With scalar-relativistic ωB97M-V, we obtain for a single gas-phase pair of neutral Ti and Cd atoms (zero of energy at infinitely separated atoms, lowest electronic state obtained) (remark: not checked against measurements) an interaction energy (1.3 Å apart) of 42.38 eV, an interaction energy (1.4 Å apart) of 29.25 eV, an interaction energy (1.5 Å apart) of 20.50 eV, an interaction energy (1.6 Å apart) of 14.30 eV, an interaction energy (1.8 Å apart) of 7.048 eV and an interaction energy (2 Å apart) of 3.480 eV.
Calculations on interstitial H in amorphous InGaZnO4 (cooled at 3 K/ps) with DD-PBE0 (remark: a learned potential made the glass; not checked against measurements) yield a standard deviation over samples of the transition level (+1/-1, between each charge's most stable site, counting only the hydride at -1) of 0.11 eV.
With r2SCAN + SOC + a Boltzmann size-effect model, we obtain for AlZr2 (space group I4/mcm, no. 140) (Fuchs–Sondheimer p = 0, no grain-boundary scattering, averaged over orientations) (remark: not checked against measurements; its bulk resistivity comes from a calculation that missed its lab check) a thin-film resistivity at 295 K (5 nm thick) of 59.3 μΩ cm, a thin-film resistivity at 295 K (10 nm thick) of 52.1 μΩ cm, a thin-film resistivity at 295 K (20 nm thick) of 48.8 μΩ cm and a thin-film resistivity at 295 K (50 nm thick) of 46.9 μΩ cm.
Calculations on Pt(111) with adsorbed CH2NH with r2SCAN+rVV10//rev-vdW-DF2 (remark: the same calculation in rev-vdW-DF2 missed its lab check on binding energies) yield a harmonic free energy of adsorption at 10 Pa (200 °C) of -0.52 eV, a harmonic free energy of adsorption at 10 Pa (300 °C) of -0.24 eV and a harmonic free energy of adsorption at 10 Pa (400 °C) of 0.04 eV.
Calculations on heavily bismuth-doped 3C-SiC (F-43m, doping concentration 1.5×10²¹ cm⁻³, 3.12% C-site substitution) (periodic dopants in charge state q = 0, undoped lattice parameters from r2SCAN, w/o SOC) with DFT-r2SCAN (remark: not checked against measurements; the valence band edge is ill-defined) yield a computed mean energy of the Bi p level in the gap (above the valence band edge) of 0.25 eV, a computed bottom of the Bi p level in the gap (above the valence band edge) of -0.17 eV, a computed top of the Bi p level in the gap (above the valence band edge) of 0.58 eV, a filling of the Bi p level in the gap of 100 % and a share on Bi of the Bi p level in the gap of 28 %.
Calculations on a Cl atom (bonded to 3 W of the surface) of reacted SiHCl3 (split into Cl2HSi (on W) and Cl (on W)) on clean W(110) (at a coverage of 0.88/nm²) with r2SCAN on r2SCAN+rVV10 geometries (remark: other products may be lower) yield a Bader charge of Cl (ground state) of -0.62 e, a Bader charge of Cl (with the core hole, counting its charge) of -0.12 e and an adsorbate's gain of Bader electrons with the core hole (which overstates the charge transfer) of 0.55.
With DFT-r2SCAN, we obtain for a Ga atom (bonded to 4 O at 1.82 to 1.85 Å) in amorphous mixed oxide of indium, gallium and zinc in the atomic proportions 1:3:2 (no defects, quench #5) (remark: such values missed their lab check; a learned potential made the glass) a quadrupole coupling C_Q of ⁷¹Ga of -6.7 MHz and a field-gradient asymmetry η of 0.65.
With PBEsol (partly with r2SCAN force constants) + T-matrix and Boltzmann transport, we obtain for a Si-for-B substitution (SiB) in cubic BN (charge state +1, free-carrier scattering neglected, defect concentration 1 × 10²⁰ cm⁻³) (remark: the same calculation in r2SCAN missed its lab check on dopants that give free carriers) a lattice thermal conductivity at 300 K (with only the defect's mass change) of 552 W/(m K).
Calculations on monolayer SnSe2 on a polar monolayer of α-In2Se3-type In2S3 (1×1 on 1×1 cells, the polar layer strained to fit, as the polar layer's dipole switches from away from SnSe2 to toward it) with HSE06 on r2SCAN+rVV10 geometries (remark: not checked against measurements) yield a change in the mean electrostatic potential at SnSe2's atoms relative to the polar layer's of 1.673 V.
Calculations on gaseous SiH(NHtBu)2 (name: bis(tert-butylamido)hydridosilicon) with ωB97M-V//ωB97X-D3(BJ) (remark: not checked against measurements) yield a vertical ionization energy of 6.54 eV, an adiabatic ionization energy of 5.10 eV, a vertical electron affinity of 0.27 eV, an adiabatic electron affinity of 1.10 eV and an anion vertical detachment energy of 1.72 eV.
With harmonic transition-state theory on rev-vdW-DF2, we obtain for the reaction H2* + Br* → HBr* + H* on Si-terminated hexagonal MoSi2(10-11) (remark: this method missed its lab check on barriers; DFT didn't follow the whole path) a log10 of the backward rate constant in s⁻¹ (300 °C, per site at unit coverages) of 8.7.
With r2SCAN+rVV10, we obtain for the reaction O-H* + RuCpEt(CO)2 → O-RuEt(CO)2* + CpH (RuCpEt(CO)2 = dicarbonyl(cyclopentadienyl)(ethyl)ruthenium) at a full inhibitor layer of bis(dimethylamino)dimethylsilane (bound by SiMe2(NMe2)2 + H* → SiC4H12N* + C2H7N; 0.7 per nm²) on methyl-terminated amorphous SiO2 with residual OH (2.8 Si-CH3 and 1.4 OH per nm²), a model of SiOCH (in-plane cell area 1.45 nm²) (remark: not checked against measurements; one patch of a glass that a learned potential made; the slab may have a lower form) a transition-state energy (relative to the separated reactants) of 1.14 eV, an activation barrier (from the adsorbed state) of 1.80 eV, a shift of the transition-state energy by the inhibitor (inhibited less uninhibited surface, each at its best site) of 0.62 eV, a reaction energy (from the separated reactants to the adsorbed products) of 0.86 eV and a reaction energy (from the separated reactants to the separated products) of 1.81 eV.
With PBEsol ΔSCF on r2SCAN+rVV10 geometries, we obtain for a Hf atom (in Br2Hf; bonded to 2 Br, and to 3 O of the surface) of the adsorbed product of the step O-H* + O-HfBr3* → (O)2HfBr2* + HBr (earlier: HfBr4 binds at O-H and loses Br as HBr) on hydroxylated monoclinic HfO2(-111), with 2.3 terminal OH and 2.3 bridging OH per nm² (coverage 0.76 per nm²) (remark: its lab check passed, but had no case like this; the product may have lower forms; less sure for a transition metal in a compound) a core-level Hf 4f7/2 binding-energy shift (relative to the substrate's own line) of -0.08 eV.
With ωB97M-V//ωB97X-D3(BJ), we obtain for the gas-phase dissociative ionization e⁻ + RuCpCl(CO)2 → RuCl(CO)2 + Cp⁺ + 2 e⁻ (remark: not checked against measurements) a thermochemical threshold energy at 0 K of 11.82 eV.
Calculations on a single F-for-O substitution in an amorphous oxide with cation composition In:Ga:Zn = 3:2:1 (first coordination shell of the O site before defect formation: Ga 1.87 Å, Zn 2.04 Å, Zn 2.09 Å, In 2.10 Å) with HSE06 (relaxed in HSE06) (remark: a learned potential made the glass; not checked against measurements; one site in one model) yield a transition level below conduction band (+1/-1) of -0.94 eV.
With DFT-r2SCAN, we obtain for Ru (space group P63/mmc, no. 194) ([2-1-10] compression with full transverse and shear relaxation) (remark: past the first instability in r2SCAN) a volume change (at 18% compressive strain) of -1.4 %.
Calculations on the gas-phase reaction Ir(C5Me5)(chd) → Ir(C5Me5) + chd (chd: 1,3-cyclohexadiene) with ωB97M(2)//PBE0-D3(BJ) (remark: not checked against measurements) yield a bond dissociation enthalpy at 298 K of 489.2 kJ/mol.
With LAK on r2SCAN geometries, we obtain for an O atom (bonded to 1 Ga and 2 Zn; 3.78 Å from the defect) at interstitial H (charge -1; as H on metal; nearest metals Ga at 1.6 Å, Zn at 2.0 Å, In at 2.7 Å, Zn at 3.0 Å and Zn at 3.3 Å) in amorphous In-Ga-Zn oxide (In:Ga:Zn = 4:2:3) (remark: such values missed their lab check; a learned potential made the glass; usually not the lowest form at this charge) a quadrupole coupling C_Q of ¹⁷O of 4.08 MHz.
Calculations on an H atom (neighbours Zn at 1.66 Å (which has 3 O), In at 2.03 Å (4 O); nearest O at 2.59 and 2.62 Å) at interstitial H (charge -1; as H on metal; nearest metals Zn at 1.7 Å, In at 2.0 Å, In at 2.6 Å, Zn at 3.0 Å and Ga at 3.1 Å) in amorphous mixed oxide of indium, gallium and zinc in the atomic proportions 5:1:6 with HSE06 on r2SCAN geometries (remark: such values missed their lab check, which had only other elements; a learned potential made the glass; usually not the lowest form at this charge) yield a quadrupole coupling C_Q of ²H of 0.059 MHz and a field-gradient asymmetry η of 0.35.
Calculations on the first transition state in the aqueous cleavage of the Ga-O bond of Ga(OH)2(H2O)-OZn(OH)(H2O)2 (a cluster model of an oxide of In, Ga, Zn or Sn, such as IGZO or ITO) by H2O2 (keeping its O-O bond) (3 further explicit waters, etchant at 1 mol/L, a path on which the metal first binds the new group; at this point: Ga-O forms and H transfer) with ωB97M-V/SMD//B3LYP-D4 yield a Ga-O Wiberg bond order (bond to the leaving group) of 0.53, an intrinsic atomic orbital charge on the central Ga of 1.28 e, an intrinsic atomic orbital charge on the leaving O of -0.98 e and a Ga-O Wiberg bond order (forming bond) of 0.28.
Calculations on OsY3 (space group Pnma, no. 62) (at the r2SCAN equilibrium geometry, lattice constants ordered c < a < b) with r2SCAN + Boltzmann transport with a constant relaxation time (remark: this method missed its lab check on Hall coefficients for a constant mean free path) yield an ordinary weak-field Hall coefficient at 295 K (negative if electron-like) (field along a) of -3.17 ×10⁻¹⁰ m³/C, an ordinary weak-field Hall coefficient at 295 K (negative if electron-like) (field along b) of -9.82 ×10⁻¹⁰ m³/C, an ordinary weak-field Hall coefficient at 295 K (negative if electron-like) (field along c) of -1.83 ×10⁻¹⁰ m³/C and an ordinary weak-field Hall coefficient at 295 K (negative if electron-like) (averaged over directions) of -4.94 ×10⁻¹⁰ m³/C.
Calculations on dissociative electron ionisation of isolated RhF(CO)3 (products: RhF(CO)2, CO⁺, 2 e⁻) with r2SCAN-D4//ωB97X-D3(BJ) (remark: not checked against measurements) yield a thermochemical threshold energy at 0 K of 15.17 eV.
With DFT-r2SCAN, we obtain for a Zn atom (bonded to 4 O; 3.14 Å from the defect) at interstitial H (charge -1; as a hydroxyl; nearest metals In at 2.6 Å, Zn at 2.6 Å, In at 2.6 Å, In at 2.6 Å and Zn at 2.7 Å) in amorphous In-Ga-Zn oxide (In:Ga:Zn = 2:1:1) (remark: such values missed their lab check; a learned potential made the glass; it may ionize in a larger cell; metals trap two of the electrons, and in HSE06 such forms are almost never as stable as charge +1) a quadrupole coupling C_Q of ⁶⁷Zn of 25.8 MHz and a field-gradient asymmetry η of 0.87.
With r2SCAN+rVV10, we obtain for ZB Al0.75Sc0.25N containing zirconium dopants on 12.5% of cation sites and compensating cation vacancies at a site fraction of 4.17% (no applied stress, one SQS realization with cell contents Al28Sc12Zr6N48) an effective coordination number of N of 3.7 and a mean bond length of N of 1.961 Å.
With a collision-limit estimate on ωB97M-V//PBE0-D3(BJ) with Lindemann falloff, we obtain for the gas-phase reaction HfCp2Cl2 → HfCp2Cl + Cl (remark: not checked against measurements) a log10 of an upper bound on the rate constant in s⁻¹ (300 °C, in 100 Pa of N2) of -24.2.
Calculations on an ordered monolayer of the phosphonic acid C12H24F3O3P (R-PO(OH)2 → RPO3H* + ½ H2, R = 12,12,12-trifluorododecyl) on clean Cu(111) (surface density 3.04 molecules per nm², 1 in each cell) with optB88-vdW on rev-vdW-DF2 geometries (remark: not checked against measurements; noisy by about 0.05 eV) yield a work function of the uncoated surface of 5.10 eV.
Calculations on gaseous MoMeF5 (name: pentafluoro(methyl)molybdenum) with ωB97M-V without VV10//ωB97X-D3(BJ) yield a dipole moment of 2.42 D.
With r2SCAN + transition-state theory with a kT/h prefactor, we obtain for a Si dangling bond (backed by three Si, a centre of the Pb family) near the interface of Si4O5N2 on (001)-oriented Si (0.9 Å into the Si from interface 1, total charge 0, reaction: Si-H → bare Si + H in a nearby bond) (remark: one path at one site in one model; the same calculation in HSE06 missed its lab check) a log10 of the zero-point-corrected forward rate per second (at 125 °C) of -17.1, a log10 of the zero-point-corrected forward rate per second (at 400 °C) of -4.6, a log10 of the zero-point-corrected reverse rate per second (at 125 °C) of 6.9 and a log10 of the zero-point-corrected reverse rate per second (at 400 °C) of 9.6.
With PBEsol on HSE06 geometries, we obtain for a C-for-O substitution (CO) in alpha-Al2O3 (charge +1, spin 1/2, about C1 symmetry, nucleus: C with 1 O at 1.56 Å and 3 Al at 1.94 to 2.06 Å, part of the defect and with the most spin) (remark: this charge is never the stable one) an isotropic ¹³C hyperfine coupling a of 49.5 MHz, an axial ¹³C hyperfine coupling b (A∥ = a + 2b) of 64.4 MHz and a net spin on the atom (in its Voronoi cell) of 0.634 electrons.
Calculations on HfO2 in the centrosymmetric orthorhombic Pbcn structure with niobium substituting for 3.12% of the cations and nitrogen for 1.56% of the anions (no applied stress, one SQS realization with cell contents Hf31NbO63N) with r2SCAN+rVV10 (remark: not checked against measurements) yield a computed band gap (counting any defect levels) of 3.87 eV.
With transition-state theory on rev-vdW-DF2//r2SCAN+rVV10, we obtain for the reaction Ru(EtCp)2 → Ru(EtCp)* + EtCp* (Ru(EtCp)2 = bis(ethylcyclopentadienyl)ruthenium) at a full inhibitor layer of 3-hexyne (bound by hexyne → C6H9* + ½ H2; 3.3 per nm²), less one molecule per cell, on clean Mo(110) (cell footprint 1.54 nm², gas pressure set to 10 Pa) (remark: not checked against measurements; from a constrained structure, not a true saddle; the inhibitors move aside, over an unknown barrier; with estimated vibrations) a log10 of the rate constant of the reaction from the adsorbed state in s⁻¹ (250 °C) of -2.3.
With r2SCAN+rVV10, we obtain for one Ne atom in Si46N32C26H28 model of a-SiCN:H at 21 at% H (TS, one cell's bottleneck, 9 Si/4 C/5 N ring, center 1.45 Å from nearest pristine-glass atom, min. contact 1.82 Å (Ne–H)) (remark: the glass is a bond-switching model) a harmonic wavenumber of the guest with the glass held still (highest mode) of 330 cm-1 and a harmonic wavenumber of the guest with the glass held still (2nd highest mode) of 190 cm-1.